nitrogen interstitial impurity at the Σ75 asymmetric boundary in bcc molybdenum ((3 -4 0)/(2 -11 10), 52.2° misorientation), rank 18 among 147 sites, lowest MLIP energy first, solute density 0.67 nm⁻²; r²SCAN + Landauer transport (remark: this method missed its lab check on pure metals' clean boundaries); solute-induced increase in specific grain boundary resistance: 0.035 fΩ m²; specific resistance (resistance × area): 0.980 fΩ m²; average electron reflection coefficient, incident from the (3 -4 0) grain: 53.9 %; average electron reflection coefficient, incident from the (2 -11 10) grain: 53.2 %; ballistic Landauer conductance per unit area: 0.5467 ×10¹⁵ S/m²
Ta at the (11-23)[1-100] symmetric tilt grain boundary in hcp Ru, Ru-site substitution, solute areal density 1.21 nm⁻²; PBEsol + Landauer transport (remark: the same calculation in r2SCAN missed its lab check on pure metals' clean boundaries; may not be converged); solute-induced increase in specific grain boundary resistance: 0.007 fΩ m²; specific resistance (resistance × area): 0.655 fΩ m²; average probability of electron reflection: 53.1 %; ballistic Landauer conductance per unit area: 0.8107 ×10¹⁵ S/m²
Sc at the Σ11 (113)[1-10] symmetric tilt grain boundary in fcc Cu, substituting for Cu, 4.72 solute atoms per nm²; PBEsol + Landauer transport (remark: the same calculation in r2SCAN missed its lab check on pure metals' clean boundaries; may not be converged); solute-induced increase in specific grain boundary resistance: 0.433 fΩ m²; specific resistance (resistance × area): 0.498 fΩ m²; average probability of electron reflection: 36.1 %; ballistic Landauer conductance per unit area: 0.7259 ×10¹⁵ S/m²